First-principles data

dissociative electron capture by gaseous B(NCO)₃ to form the B(NCO)₂⁻ anion and neutral NCO; ωB97M-V//ωB97X-D3(BJ) (remark: not checked against measurements); 0 K thermochemical limit for the reaction 4.43 eV
amorphous HfO2 with 6.7 OH per nm², reaction [C5H7O2]* + Hf(OtBu)4 → OtBu* + [C5H7O2]Hf(OtBu)3* (Hf(OtBu)4 = tetrakis(tert-butoxo)hafnium) at a full inhibitor layer of acetylacetone (enol) (bound by Hacac + OH* → C5H7O2* + H2O; 3.3 per nm²), 1.19 nm² cell; r2SCAN+rVV10 (remark: not checked against measurements; a higher saddle may lie on the way; an unconfirmed saddle; one patch of a glass that a learned potential made); transition-state energy referenced to the reactants at infinite separation 2.41 eV